Calculated properties

## triclinic In₃ZnAsS₄ (P1)
DFT-HSE06 results
ΔE_f: -0.7 eV atom⁻¹

## orthorhombic PtRh (Pmmn)
DFT-r2SCAN results
ΔE_f: 0.0 eV atom⁻¹

## orthorhombic ScLuSe₂BrCl (Pmm2)
rVV10 results
ΔE_f: -1.9 eV atom⁻¹

## ScGaN2 (C2/m)
DFT-r2SCAN results
ΔE_f: -1.2 eV atom⁻¹

## monoclinic AlIn₃P₃Sb (Cm)
GAM results
ΔE_f: 0.1 eV atom⁻¹

## monoclinic Cd₄Mg₂TeSSe₄ (C2/m)
DFT-HSE06 results
remark: doubtful: it includes the strain energy of another functional's geometry
ΔE_f: -0.8 eV atom⁻¹

## tetragonal Ag₂BeBr₄ (I4̄2m)
SCAN+rVV10 results
ΔE_f: -0.8 eV atom⁻¹

## TiZrC (P3m1)
DFT-HSE06 results
ΔE_f: -0.7 eV atom⁻¹

## tetragonal PtLaGe₃ (I4mm)
r²SCAN-L results
ΔE_f: -0.7 eV atom⁻¹

## tetragonal TlBa₂O₃Br (P4/nmm)
PBEsol+D3(BJ) results
remark: doubtful: it includes the strain energy of another functional's geometry
ΔE_f: -2.2 eV atom⁻¹

## tetragonal KHI₂ (I4/mcm)
MACE-MPA-0 (machine-learned potential) results
ΔE_f: -0.9 eV atom⁻¹

## MgCu4S3Te2 (R3m)
r²SCAN+SOC results
remark: doubtful: it includes the strain energy of another functional's geometry
ΔE_f: -0.3 eV atom⁻¹

## tetragonal NbTaSi₂P₂ (P4mm)
vdW-DF-cx results
remark: doubtful: it includes the strain energy of another functional's geometry
ΔE_f: -0.7 eV atom⁻¹

## rhombohedral ZrSH₂ (R3m)
DFT-PBEsol results
ΔE_f: -1.0 eV atom⁻¹

## monoclinic Bi₂Sn₂Te₅ (Cm)
DFT-PBEsol results
ΔE_f: -0.2 eV atom⁻¹

## WRuCo2 (P4/mmm)
RPA@r²SCAN results
remark: doubtful: it includes the strain energy of another functional's geometry
ΔE_f: 0.1 eV atom⁻¹

## trigonal Co₄Fe₃Ge₂ (P3̄m1)
DFT-HSE06 results
remark: doubtful
ΔE_f: -0.3 eV atom⁻¹

## MgAu2SnTe4 (I-4)
DFT-PBEsol results
ΔE_f: -0.2 eV atom⁻¹

## tetragonal Ru₂Sc₃Mg (P4/mmm)
DFT-HSE06 results
ΔE_f: -0.6 eV atom⁻¹

## Ba2Ta2Se2OF2 (I4/mmm)
DFT (LDA) results
ΔE_f: -2.3 eV atom⁻¹

## orthorhombic PbSi₅C₂ (Amm2)
rSCAN results
ΔE_f: 0.5 eV atom⁻¹

## tetragonal AgCuMg₄ (P4/mmm)
DFT (LDA) results
ΔE_f: -0.1 eV atom⁻¹

## cubic AlCuIrNb (F4̄3m)
DFT-r2SCAN results
ΔE_f: -0.5 eV atom⁻¹

## trigonal VTi₄ZrN₆ (P3m1)
PET-OMAD-S (machine-learned potential) results
ΔE_f: -1.8 eV atom⁻¹

## trigonal Cu₂AgMg₃ (P3̄m1)
PET-OMat-S (machine-learned potential) results
ΔE_f: -0.1 eV atom⁻¹

## monoclinic Pt₂SnS₂Te₄ (C2/m)
HSE06+D3(BJ) results
ΔE_f: -0.5 eV atom⁻¹

## SnSi2P3 (P1)
r²SCAN+rVV10 results
ΔE_f: -0.1 eV atom⁻¹

## Fe3PbGe2 (P-6m2)
r²SCAN+rVV10 results
ΔE_f: 0.2 eV atom⁻¹

## monoclinic Ta₂Sr₂O₇ (C2/m)
TPSS results
remark: doubtful: it includes the strain energy of another functional's geometry
ΔE_f: -3.0 eV atom⁻¹

## tetragonal Cu₂Ti₃ (I4/mmm)
vdW-DF2 results
remark: doubtful: it includes the strain energy of another functional's geometry
ΔE_f: 0.0 eV atom⁻¹

## rhombohedral TiAs₂S₆ (R3)
rVV10 results
ΔE_f: -0.5 eV atom⁻¹

## rhombohedral PdSrH₆ (R3̄m)
DFT-r2SCAN results
ΔE_f: -0.3 eV atom⁻¹